Calculated properties

PET-MAD-S 1.6 (machine-learned potential) run on Al4 In1 N6 Sc1 in P3m1 finished: K0 = 179 GPa
PBE run on TiZr2NbSi4 in Pmmm finished: K0 = 128 GPa
MEAM (force field) run on MnFe3 in Cmmm finished: K0 = 164 GPa
SevenNet-0 (machine-learned potential) run on O6 Sn1 Sr2 Zr1 in P4mm finished: K0 = 139 GPa
PET-OMAD-S (machine-learned potential) run on Al2 In1 P3 in I-4m2 finished: K0 = 77 GPa
SevenNet-0 (machine-learned potential) run on Hf1 Mg1 O5 Ti1 in Amm2 finished: K0 = 149 GPa
PBEsol run on Hg1 S2 in Pa-3 (remark: doubtful: the cell is unstable against strain in DFT) finished: K0 = 81 GPa
PET-OMAD-S (machine-learned potential) run on Al5 In1 N3 P3 in P3m1 finished: K0 = 108 GPa
PBEsol run on coloradoite (HgTe) finished: K0 = 42 GPa [experiment: bulk modulus 45.5 GPa]
PET-OMat-S (machine-learned potential) run on Fe3 Ru1 Sn4 in R3 finished: K0 = 82 GPa
PBEsol run on As1 Ga3 P2 in Imm2 finished: K0 = 79 GPa
PET-MAD-S 1.6 (machine-learned potential) run on As1 Ga2 In1 P2 in Imm2 finished: K0 = 69 GPa
LDA run on S1 Se1 Zr1 in P3m1 finished: K0 = 40 GPa
r2SCAN run on K1 Mn1 Sb1 in P4/nmm finished: K0 = 27 GPa
r2SCAN run on Al1 O4 P1 in I-4 finished: K0 = 21 GPa [experiment: Al1 O4 P1 (α-quartz type, P3121): bulk modulus 29.3 GPa (298 K, adiabatic, Hill average from single-crystal constants, ultrasonic pulse)]
PBEsol run on In1 N3 Sc1 Y1 in P3m1 finished: K0 = 186 GPa